DFT results

SrAg6Si2 [P4/mmm] was studied in SCAN, where its N(E) within ~0.2 eV of EF equals 0.279 states/eV per atom. Within r2SCAN, monoclinic LaNbO4 (+2.25% shear strain between [100] and [010]) is found to have an elastic strain energy of 0.706 meV/atom and a tangential stress of 0.721 GPa.